compound	theory	remark	migration barrier of the Ag interstitial or interstitialcy (along [-111]) [eV]	migration barrier of the Ag interstitial or interstitialcy (along [1-45]) [eV]
Ag GB diffusion in fcc Au (along the Σ7 (321)[-111] symmetric tilt GB)	PBEsol	the same calculation in r2SCAN missed its lab check; may depend on the cell's width	0.65	0.69